First-principles data

SnGeSe2S2 (space group P1, triclinic) / LDA (remark: doubtful: it includes the strain energy of another functional's geometry) / energy of mixing from GeSeS and SnSeS in the Pc structure: 0.174 meV/atom